First-principles data

polar Pca2₁ phase of HfO2 with 6.25 cat.% Sn, zero stress, single Hf30Sn2O64 SQS, lowest-energy unconstrained switching path found, 32 f.u. reversed
functional: HSE06 on r2SCAN+rVV10 geometries
computed band gap (at the transition state): 5.61 eV